Simulation summary

| Crystal | Symmetry | Case | Theory | Harmonic mean of the directional hole effective masses [m₀] | Strain energy per atom [meV per atom] | Average in-plane stress (tensile positive) [GPa] |
|---|---|---|---|---|---|---|
| Al2ScYN4 | Pmm2, orthorhombic | (100) biaxial strain, ε∥ = -2.25%, ε⊥ = 0 | DFT (PBE) | 0.478 | 18.44 | -12.38 |